## barium gadolinium americium oxide (Ba2GdAmO6) (space group Fm-3m)
DFT (r2SCAN) results
absolute value of eQV_zz/h at the gadolinium nucleus: 0.427 MHz
highest pure quadrupole resonance frequency of gadolinium: 0.213 MHz
electric field gradient (EFG) Vzz at oxygen nuclei: 1.60 ×10²¹ V/m²
ηQ(O): 0.00
absolute value of eQV_zz/h at the oxygen nucleus: 0.990 MHz
highest pure quadrupole resonance frequency of oxygen: 0.297 MHz

## Ba-Pd-Zn-In compound BaPdZnIn2 (space group P4/nmm)
DFT (r2SCAN) results
absolute value of eQV_zz/h at the palladium nucleus: 51.4 MHz
highest pure quadrupole resonance frequency of palladium: 15.4 MHz
electric field gradient (EFG) Vzz at zinc nuclei: -1.76 ×10²¹ V/m²
ηQ(Zn): 0.00
absolute value of eQV_zz/h at the zinc nucleus: 5.18 MHz
highest pure quadrupole resonance frequency of zinc: 1.55 MHz

## AlSr2HO3 (space group I4mm)
DFT (r2SCAN) results
absolute value of eQV_zz/h at the hydrogen nucleus: 0.0046 MHz
highest pure quadrupole resonance frequency of hydrogen: 0.0034 MHz

## barium nickel palladium antimonide (Ba2NiPd3Sb4) (space group P-4m2)
DFT (r2SCAN) results
absolute value of eQV_zz/h at the nickel nucleus: 3.66 MHz
highest pure quadrupole resonance frequency of nickel: 1.83 MHz

## La2CrPdAs2O2 (space group P-4m2)
DFT (r2SCAN) results
absolute value of eQV_zz/h at the chromium nucleus: 1.92 MHz
highest pure quadrupole resonance frequency of chromium: 0.961 MHz
electric field gradient (EFG) Vzz at arsenic nuclei: 7.45 ×10²¹ V/m²
ηQ(As): 0.14
absolute value of eQV_zz/h at the arsenic nucleus: 56.0 MHz
highest pure quadrupole resonance frequency of arsenic: 28.1 MHz

## Ti-Ta-Fe compound TiTaFe2 (space group P4/mmm)
DFT (r2SCAN) results
absolute value of eQV_zz/h at the tantalum nucleus: 178 MHz
highest pure quadrupole resonance frequency of tantalum: 38.2 MHz
electric field gradient (EFG) Vzz at iron nuclei: 0.09 ×10²¹ V/m²
ηQ(Fe): 0.00

## Ba-Sr-In compound Ba4SrIn (space group P4/mmm)
DFT (r2SCAN) results
absolute value of eQV_zz/h at the indium nucleus: 116 MHz
highest pure quadrupole resonance frequency of indium: 19.4 MHz

## potassium gadolinium oxide (KGdO2) (space group R-3m)
DFT (r2SCAN) results
absolute value of eQV_zz/h at the gadolinium nucleus: 543 MHz
highest pure quadrupole resonance frequency of gadolinium: 272 MHz
electric field gradient (EFG) Vzz at oxygen nuclei: 0.41 ×10²¹ V/m²
ηQ(O): 0.03
absolute value of eQV_zz/h at the oxygen nucleus: 0.252 MHz
highest pure quadrupole resonance frequency of oxygen: 0.076 MHz

## La8CoCu2 (space group C2/m)
DFT (r2SCAN) results
absolute value of eQV_zz/h at the copper nucleus: 18.2 MHz
highest pure quadrupole resonance frequency of copper: 9.62 MHz

## Cs2CeScSe4 (space group P-3m1)
r2SCAN+rVV10 results
absolute value of eQV_zz/h at the scandium nucleus: 6.51 MHz
highest pure quadrupole resonance frequency of scandium: 1.40 MHz

## ReKOBr4 (space group C2/m)
r2SCAN+rVV10 results
absolute value of eQV_zz/h at the rhenium nucleus: 1746 MHz
highest pure quadrupole resonance frequency of rhenium: 523 MHz
electric field gradient (EFG) Vzz at oxygen nuclei: 1.78 ×10²¹ V/m²
ηQ(O): 0.16
absolute value of eQV_zz/h at the oxygen nucleus: 1.10 MHz
highest pure quadrupole resonance frequency of oxygen: 0.328 MHz

## tantalum niobium carbide (Ta2Nb2C3) (space group C2/m)
DFT (r2SCAN) results
absolute value of eQV_zz/h at the niobium nucleus: 13.7 MHz
highest pure quadrupole resonance frequency of niobium: 2.29 MHz

## PdCuOSe (space group P4/nmm)
DFT (r2SCAN) results
absolute value of eQV_zz/h at the oxygen nucleus: 10.4 MHz
highest pure quadrupole resonance frequency of oxygen: 3.11 MHz
electric field gradient (EFG) Vzz at selenium nuclei: 27.2 ×10²¹ V/m²
ηQ(Se): 0.00

## BaSrAg2 (space group Amm2)
DFT (r2SCAN) results
absolute value of eQV_zz/h at the strontium nucleus: 15.4 MHz
highest pure quadrupole resonance frequency of strontium: 2.56 MHz

## LiInI4 (space group P21/c)
r2SCAN+rVV10 results
absolute value of eQV_zz/h at the indium nucleus: 77.3 MHz
highest pure quadrupole resonance frequency of indium: 11.8 MHz

## Li4NCl (space group R-3m)
DFT (r2SCAN) results
absolute value of eQV_zz/h at the chlorine nucleus: 1.83 MHz
highest pure quadrupole resonance frequency of chlorine: 0.913 MHz